Calculated properties

formula	symmetry	system	method	result
AgVF6	R-3	Hg at the Ag position, 1 in every 4 substituted	HSE06	calculated gap between filled and empty levels 0.042 eV; net spin moment of the cell 1 μB; largest spin moment on one atom 0.399 μB
SnGeSSe	Pm	neutral vacancy on the Sn sublattice (site 3 of 4), 32-atom supercell	TASK	calculated gap between filled and empty levels 0.000 eV